With HSE06+D3(BJ), we obtain for C6H8N2O2 (P21/c) (under 6 GPa) a lowest Γ-point phonon frequency excluding acoustic modes (imaginary reported as negative) of 78.55 cm⁻¹. With GGA-PBEsol, we obtain for SrAl2ZrO6 (R32) a lowest Γ-point phonon frequency excluding acoustic modes (imaginary reported as negative) of -220.0 cm⁻¹. With HSE, we obtain for Mn3Si (Pm-3n) (remark: doubtful) a lowest Γ-point phonon frequency excluding acoustic modes (imaginary reported as negative) of 59.00 cm⁻¹. With SevenNet-0 (machine-learned potential), we obtain for CrVNbN3 (I4mm) (remark: doubtful: it relaxed to a cell whose proportions differ from the given one's by over 8%) a lowest Γ-point phonon frequency excluding acoustic modes (imaginary reported as negative) of 68.29 cm⁻¹. With GGA-PBEsol, we obtain for UIr3B2 (P6/mmm) a lowest Γ-point phonon frequency excluding acoustic modes (imaginary reported as negative) of 76.97 cm⁻¹. Calculations on CsPbSb (P63mc) with MACE-MPA-0 (machine-learned potential) yield a lowest Γ-point phonon frequency excluding acoustic modes (imaginary reported as negative) of 22.68 cm⁻¹. With HSE06+D3(BJ), we obtain for C12H32N2Se9 (C2) a lowest Γ-point phonon frequency excluding acoustic modes (imaginary reported as negative) of 22.19 cm⁻¹. Calculations on Co8Pt (I4/mmm) with MACE-MPA-0 (machine-learned potential) yield a lowest Γ-point phonon frequency excluding acoustic modes (imaginary reported as negative) of 119.2 cm⁻¹. With rev-vdW-DF2, we obtain for ordered HfNBr0.5I0.5 (Pmm2) a lowest Γ-point phonon frequency excluding acoustic modes (imaginary reported as negative) of 44.34 cm⁻¹. With PBEsol+U+D4, we obtain for Ba2SrUO6 (R-3) a lowest Γ-point phonon frequency excluding acoustic modes (imaginary reported as negative) of -28.68 cm⁻¹, a ⟨ε∞⟩ of 4.189, a polarization-averaged long-wavelength refractive index of 2.047 and an extraordinary minus ordinary refractive index of -0.029. Calculations on AgZrPd2 (P63/mmc) with GGA-PBEsol yield a lowest Γ-point phonon frequency excluding acoustic modes (imaginary reported as negative) of 43.68 cm⁻¹. Calculations on La3Cu2Ga4 (C2/m) with GGA-PBEsol yield a lowest Γ-point phonon frequency excluding acoustic modes (imaginary reported as negative) of 38.39 cm⁻¹. With GGA-PBEsol, we obtain for NiIr2Si2 (P-3m1) a lowest Γ-point phonon frequency excluding acoustic modes (imaginary reported as negative) of 114.9 cm⁻¹. With SevenNet-l3i5 (machine-learned potential), we obtain for ScBi2O4Cl (P4/mmm) a lowest Γ-point phonon frequency excluding acoustic modes (imaginary reported as negative) of 43.41 cm⁻¹. Calculations on CaRuSi3 (Cmmm) with PET-OMat-S (machine-learned potential) yield a lowest Γ-point phonon frequency excluding acoustic modes (imaginary reported as negative) of 83.83 cm⁻¹. With rVV10, we obtain for C11H12FIN4O3 (P1) (under 1 GPa) a lowest Γ-point phonon frequency excluding acoustic modes (imaginary reported as negative) of 47.81 cm⁻¹.